First-principles data

gaseous AsO(OH)2, name: dihydroxooxoarsenic by ωB97X-D3(BJ) -> As partial atomic charge (Hirshfeld) 0.54 e, Hirshfeld (stockholder) charge of the terminal O directly attached to the central As -0.35 e, least positive Hirshfeld partial charge on a hydroxide ligand -0.10 e, most positive Hirshfeld (stockholder) charge on a coordinated OH group -0.09 e, net Hirshfeld spin population at the As site 0.40, Hirshfeld spin population of the monatomic O ligand on the central As 0.41
gaseous AsH2(OtBu)⁻, doublet, anion of: (tert-butoxy)arsine by ωB97X-D3(BJ) (remark: the ion is at best metastable) -> As partial atomic charge (Hirshfeld) -0.23 e, Hirshfeld charge on each terminal H atom bonded to the central As -0.06 e, q$_{Hirshfeld}$(OtBu) -0.65 e, net Hirshfeld spin population at the As site 0.69, spin population (Hirshfeld) of each terminal hydrogen attached to the central arsenic 0.02, Hirshfeld spin population on the tert-butoxide ligand 0.26